compound & case & functional & remark & result \\
\hline
reaction MoCp(CO)2(NO)* + O* → Mo(CO)2(NO)* + cyclo[CH(O)CHCHCHCH]* on Mo(110) precovered with 4.6 O per nm² & slab area 1.75 × 10⁻¹⁴ cm² per cell & harmonic transition-state theory on r²SCAN+rVV10//rev-vdW-DF2 & the same calculation in rev-vdW-DF2 missed its lab check on clean surfaces' barriers; only an estimate, as no saddle converged; may be too fast, as any rise to the separated fragments isn't counted; further bonds break past the saddle & log10 of the forward rate constant in site⁻¹ s⁻¹ at 200 °C and unit coverages -36.4; log10 of the forward rate constant in site⁻¹ s⁻¹ at 300 °C and unit coverages -27.5; log10 of the forward rate constant in site⁻¹ s⁻¹ at 400 °C and unit coverages -21.3 \\
breakdown of CCCHO already adsorbed on iridium (100) into HCO* and C2* & - & harmonic transition-state theory on optB88-vdW//rev-vdW-DF2 & the same calculation in rev-vdW-DF2 missed its lab check on barriers & 200 °C forward rate constant, log10(k/s⁻¹) 5.1; 300 °C forward rate constant, log10(k/s⁻¹) 6.5; 400 °C forward rate constant, log10(k/s⁻¹) 7.5; base-10 logarithm of the per-site reverse rate constant in s⁻¹ at 300 °C and unit coverages 6.6 \\
the reaction CHCCHCCF2* → CCCHCCF2* + H* on Al/Cu-terminated θ-CuAl2(101) & - & harmonic transition-state theory on optB88-vdW//rev-vdW-DF2 & the same calculation in rev-vdW-DF2 missed its lab check on barriers; the surface itself rearranges & 200 °C forward rate constant, log10(k/s⁻¹) -0.2; 300 °C forward rate constant, log10(k/s⁻¹) 2.2; 400 °C forward rate constant, log10(k/s⁻¹) 4.0; base-10 logarithm of the per-site reverse rate constant in s⁻¹ at 300 °C and unit coverages 3.1; log10 of the reactive sticking coefficient at 300 °C 0.0 \\
HCOOH(ads) → HCOO(ads) + H(ads) on acetylacetonate-covered Rh(211) (1.7 ligands/nm²) & 1.78 nm² cell, acac: acetylacetonate & harmonic transition-state theory on r²SCAN+rVV10//rev-vdW-DF2 & the same calculation in rev-vdW-DF2 missed its lab check on clean surfaces' barriers; the slab's lower magnetic state isn't used & 200 °C forward rate constant, log10(k/s⁻¹) 11.2; 300 °C forward rate constant, log10(k/s⁻¹) 11.5; 400 °C forward rate constant, log10(k/s⁻¹) 11.7; base-10 logarithm of the per-site reverse rate constant in s⁻¹ at 300 °C and unit coverages 2.2 \\
AlCl3I* → AlCl3* + I* on η2-CuAl(001) (Al/Cu-terminated, axis convention b < c < a) & - & harmonic transition-state theory on optB88-vdW//rev-vdW-DF2 & the same calculation in rev-vdW-DF2 missed its lab check on barriers & 200 °C forward rate constant, log10(k/s⁻¹) 11.5; 300 °C forward rate constant, log10(k/s⁻¹) 11.6; 400 °C forward rate constant, log10(k/s⁻¹) 11.7; base-10 logarithm of the per-site reverse rate constant in s⁻¹ at 300 °C and unit coverages 8.1 \\
reaction Co(acac)2* → Co(acac)* + acac* on Co/Si-terminated CoSi2(110) & acac: acetylacetonate & harmonic transition-state theory on rev-vdW-DF2 & this method missed its lab check on barriers & 200 °C forward rate constant, log10(k/s⁻¹) 3.5; 300 °C forward rate constant, log10(k/s⁻¹) 5.3; 400 °C forward rate constant, log10(k/s⁻¹) 6.5; base-10 logarithm of the per-site reverse rate constant in s⁻¹ at 300 °C and unit coverages -8.4; log10 of the reactive sticking coefficient at 300 °C 0.0 \\
bond-breaking step Ru(CH$_2$CHCHCH$_2$)(CO)$_3$* → Ru(CH$_2$CHCHCH)(CO)$_3$* + H* on oxygen-precovered ruthenium (0001), 10.1 O nm⁻² & slab area 1.59 × 10⁻¹⁴ cm² per cell & harmonic transition-state theory on RPBE//rev-vdW-DF2 & a ligand is bound by another atom than usual; may be too fast, as any rise to the separated fragments isn't counted; the reactant is unbound in this method, so this means little & 200 °C forward rate constant, log10(k/s⁻¹) 1.3; 300 °C forward rate constant, log10(k/s⁻¹) 3.3; 400 °C forward rate constant, log10(k/s⁻¹) 4.8 \\
the reaction Ti(CH3)Cl3* → TiCl3* + CH3* on Al-terminated Al3Ti(110) & - & harmonic transition-state theory on r²SCAN+rVV10//rev-vdW-DF2 & the same calculation in rev-vdW-DF2 missed its lab check on barriers; the program warned about an electronic state & 200 °C forward rate constant, log10(k/s⁻¹) 7.9; 300 °C forward rate constant, log10(k/s⁻¹) 9.0; 400 °C forward rate constant, log10(k/s⁻¹) 9.8; log10 of the reactive sticking coefficient at 300 °C 0.0 \\
elementary step NiCl$_2$* + * → NiCl* + Cl* on Ni$_2$Al$_3$(10$\bar{1}$1) with Al termination & - & harmonic transition-state theory on RPBE//rev-vdW-DF2 & it probably has a faster way to split & 200 °C forward rate constant, log10(k/s⁻¹) 11.3; 300 °C forward rate constant, log10(k/s⁻¹) 11.5; 400 °C forward rate constant, log10(k/s⁻¹) 11.6; base-10 logarithm of the per-site reverse rate constant in s⁻¹ at 300 °C and unit coverages 9.0; log10 of the reactive sticking coefficient at 300 °C 0.0 \\
reaction CH4* → CH3* + H* on Si-terminated MnP-type RhSi(011) (axes b < a < c) precovered with 8.8 CH3 per nm² & slab area 1.58 × 10⁻¹⁴ cm² per cell & harmonic transition-state theory on optB88-vdW//rev-vdW-DF2 & the same calculation in rev-vdW-DF2 missed its lab check on clean surfaces' barriers; the layer rearranges into a lower form than its reference; the layer has a lower arrangement that the search missed; the barrier may be too high, as the path starts above the reactants' lowest state; counts from the reactant's rearranged layer; the top may be too high, as its layer is in a higher form than the reactant's; the search may have missed a lower arrangement of the layer; the barrier may be too low, as DFT didn't follow the whole path & 200 °C forward rate constant, log10(k/s⁻¹) -11.4; 300 °C forward rate constant, log10(k/s⁻¹) -7.8; 400 °C forward rate constant, log10(k/s⁻¹) -5.3 \\
CH$_3$N(CH)CH(ads) → CH$_3$NCH(ads) + CH(ads) on mixed-terminated (Al/Ru) RuAl(110) & - & harmonic transition-state theory on rev-vdW-DF2 & this method missed its lab check on barriers & 200 °C forward rate constant, log10(k/s⁻¹) 8.0; 300 °C forward rate constant, log10(k/s⁻¹) 8.8; 400 °C forward rate constant, log10(k/s⁻¹) 9.4; base-10 logarithm of the per-site reverse rate constant in s⁻¹ at 300 °C and unit coverages -1.7 \\
reaction Ni(CH2CHCH2)(Cp)* → Ni(Cp)* + CH2CHCH2* on Al/Ni-terminated NiAl(110) precovered with 22.4 Ni per nm² & slab area 0.94 × 10⁻¹⁴ cm² per cell & harmonic transition-state theory on RPBE//rev-vdW-DF2 & the surface itself rearranges; may include the slab's own magnetism; the program warned about an electronic state; an adsorbate's ring lies on the surface, and has nearly left its metal; an adsorbed state may be short-lived; the layer rearranges into a higher form than its reference, and a lower one may exist; only an estimate, as no saddle converged; may be too fast, as any rise to the separated fragments isn't counted & 200 °C forward rate constant, log10(k/s⁻¹) 8.7; 300 °C forward rate constant, log10(k/s⁻¹) 9.4; 400 °C forward rate constant, log10(k/s⁻¹) 10.0 \\